A C atom (in C4F5; bonded to 2 C and F; C-C 1.33 to 1.43 Å, C-F 1.36 Å) of reacted hexafluorobutadiene (split into F (on Hf) and C4F5 (on O)) on (-111)-oriented monoclinic HfO2 with a hydroxylated surface holding 2.3 terminal OH, 2.3 bridged OH and 2.3 H2O per square nanometre (coverage 0.76 per nm²) was studied in PBEsol ΔSCF on r²SCAN+rVV10 geometries (remark: not checked against measurements; other products may be lower), where its ΔBE(C 1s) vs. gas-phase C4F6 C bonded to 2 C and F equals -1.99 eV.